Y6P5Bi (C2/m)
functional: r²SCAN
mean distance from P to its 6 nearest neighbours: 2.871 Å

RuCuAl3 (I4mm)
functional: MVS
density of states within about 0.2 eV of the Fermi level: 0.231 states/eV per atom

ordered Hf0.5Ti0.5MoN2 (C2/m)
functional: DFT-LDA
theoretical band gap: 0.00 eV

Ta3WO6 (R3), Nb replacing Ta (Nb_Ta) (site 3 of 3), on 1 of 12 sublattice sites
functional: HSE
remark: doubtful: the cells may differ in a second way, such as a distortion that only some of them made, so their differences needn't come from the stated change
density of states within about 0.4 eV of the Fermi level: 0.101 states/eV per atom

(010) Pb3S2Te surface (C2/c), slab thickness = 6.5 Å
functional: LAK
remark: doubtful: it includes the strain energy of another functional's geometry
surface energy: 0.46 J/m²

WN (I41md)
functional: HSE
density of states within about 0.4 eV of the Fermi level: 0.306 states/eV per atom

TaW3S3Se5 (Cm), neutral Ta self-interstitial (Ta_i), 24-atom supercell
functional: BEEF-vdW
remark: doubtful: the cells may differ in a second way, such as a distortion that only some of them made, so their differences needn't come from the stated change
density of states within about 0.4 eV of the Fermi level: 0.279 states/eV per atom

Nb9Mo7 (Pm-3m), Zr substituting for Nb (next to 8 Nb), 1 in 18
functional: r2SCAN+SOC
remark: doubtful: it includes the strain energy of another functional's geometry
substitution energy: 0.59 eV

HfTaNb2C4 (R3m), P replacing C (P_C) (next to 3 Hf and 3 Nb), on 1 of 16 sublattice sites
functional: SevenNet-0 (machine-learned potential)
substitution energy: 0.52 eV

Hf2FeIn (P4/mmm), Co replacing Fe (Co_Fe), Co doping level: 25%
functional: GGA-PBEsol
density of states within about 0.4 eV of the Fermi level: 0.883 states/eV per atom
spin polarisation near the Fermi level: 4.47 %
largest spin moment on one atom: 0.849 μB

CsClF6 (R-3m), Se substituting for Cl, 1 in 4
functional: r²SCAN
net spin moment of the cell: 1 μB
largest spin moment on one atom: 0.193 μB

TaRuRhGe, (100) film, ≈8-Å-thick layer
functional: GGA-PBEsol
work function: 4.64 eV

Hf3Zr3Al2C2 (Cm)
functional: PET-OMat-S (machine-learned potential)
shear modulus (Hill average): 81.62 GPa
Young's modulus (Hill average): 202.9 GPa
highest zone-centre vibration of the computed cell: 559.7 cm⁻¹
energy of mixing from Zr3AlC and Hf3AlC in the Cmcm structure: 0.030 meV/atom
Poisson's ratio (Hill average): 0.243
longitudinal speed of sound in a polycrystal: 5.376 km/s

Cd2HgS2Te (Imm2)
functional: MGGAC
electron effective mass: 0.14 electron masses

beta-Y2Si2O7 (C2/m), Ti replacing Si (Ti_Si), on 1 of 6 sublattice sites
functional: HSE
lattice constant a: 6.864 Å
lattice constant b: 9.045 Å
lattice constant c: 4.812 Å
mean distance from the doped site to its 4 nearest neighbours: 1.795 Å
change in volume per atom: 2.111 %

Hf3Zn3N (Fd-3m), Pt replacing Zn (Pt_Zn) (6-fold site), on 1 of 12 sublattice sites
functional: PET-MAD-S 1.6 (machine-learned potential)
substitution energy: -1.54 eV